Task: estimate the LDA result for LaGe$_3$ in #221.
Answer: softest optical mode frequency at q = 0 (negative if unstable) -52.14 1/cm

Task: estimate the MACE-MPA-0 (machine-learned potential) result for hexagonal Gd$_2$O$_3$.
Answer: softest optical mode frequency at q = 0 (negative if unstable) 90.90 1/cm